DFT results

Within r2SCAN+rVV10, SnZrBi2S6 (space group P21/m, no. 11) is found to have a volume of 25.3 Å³ per atom. Within r2SCAN, SnIrZr2 (space group Fm-3m, no. 225) is found to have a volume of 20.0 Å³ per atom. Within HSE06, Li3AlSiO7C (space group P-1, no. 2) is found to have a calculated band gap of 7.40 eV. MoY2N4 (space group P21, no. 4) was studied in r2SCAN, where its volume equals 15.2 Å³ per atom.